{"compound": "Co2O(PO4)", "space_group": "C2/c", "method": "r2SCAN+U", "shear modulus [GPa]": 78.7, "Young's modulus [GPa]": 202, "Poisson ratio": 0.28, "density [g/cm³]": 4.39, "hydrostatic bulk modulus [GPa]": 153, "universal anisotropy index": 0.13}
{"compound": "SrIn(PO4)2", "space_group": "C2/m", "method": "r2SCAN meta-GGA", "shear modulus [GPa]": 33.1, "Young's modulus [GPa]": 84.0, "Poisson ratio": 0.27, "density [g/cm³]": 3.94, "hydrostatic bulk modulus [GPa]": 53.2, "universal anisotropy index": 1.0}